Calculated properties

* Ge7C (space group No. 156), +0.8% equibiaxial strain in (0001): PBEsol strain energy E_s 1.304 meV/atom, mean biaxial stress (tension positive) 1.419 GPa
* AgCu2Sn (space group Pmn21), +1% biaxial strain in the (001) plane, other dimensions held: PBEsol (remark: doubtful) strain energy E_s 2.145 meV/atom
* Fe2CoNi (space group No. 123), uniaxial [100] strain of -2.25%: PET-OMat-S (machine-learned potential) strain energy E_s 1.465 meV/atom, uniaxial stress σ (positive in tension) -1.465 GPa
* Au3CuSn4 (space group P2/m), +3% uniaxial strain along [001]: PET-OMat-S (machine-learned potential) strain energy E_s 2.983 meV/atom, uniaxial stress σ (positive in tension) 1.348 GPa
* Si3Ge5 (space group No. 8), +1.5% biaxial strain parallel to (001), zero out-of-plane strain: Tersoff (force field) strain energy E_s 5.992 meV/atom, mean biaxial stress (tension positive) 2.867 GPa
* MnCoNi2 (space group Pmmm), -1% uniaxial strain along [100]: MEAM (force field) strain energy E_s 0.756 meV/atom, uniaxial stress σ (positive in tension) -2.175 GPa
* TiNiGe (space group No. 62), +2.4% equibiaxial strain in (010): BLYP strain energy E_s 11.20 meV/atom, mean biaxial stress (tension positive) 4.919 GPa
* ScCu2GaO4 (space group No. 164), +3% biaxial strain parallel to (0001), zero out-of-plane strain: r2SCAN strain energy E_s 19.35 meV/atom, mean biaxial stress (tension positive) 8.212 GPa
* Si2GeP4 (space group No. 11), uniaxial [001] strain of +1.5%: r2SCAN strain energy E_s 1.097 meV/atom, uniaxial stress σ (positive in tension) 1.092 GPa
* Hf3TiO8 (space group C222), +2% biaxial strain in the (001) plane, other dimensions held: MACE-MPA-0+D3(BJ) (machine-learned potential) strain energy E_s 11.76 meV/atom, mean biaxial stress (tension positive) 6.777 GPa
* Mg2Zn3O5 (space group No. 44), +3% equibiaxial strain in (010): SevenNet-0 (machine-learned potential) strain energy E_s 14.75 meV/atom, mean biaxial stress (tension positive) 6.335 GPa
* YZnGaO4 (space group No. 160), +0.8% equibiaxial strain in (10-10): PBE strain energy E_s 1.195 meV/atom, mean biaxial stress (tension positive) 1.802 GPa